Calculated properties

## tetragonal AlIrRuTi [P4mm, tetragonal], +3.6% (110) biaxial strain, out-of-plane dimension fixed
r2SCAN meta-GGA results
wavenumber of the lowest-lying optical phonon at the Brillouin zone centre (negative if imaginary): 116.9 cm⁻¹

## MoReTe4 [P-6m2], at 2 GPa
DFT-LDA results
D(EF): 0.665 states/eV per atom
degree of spin polarisation around EF: 15.54 %
largest on-site spin moment: 0.389 μB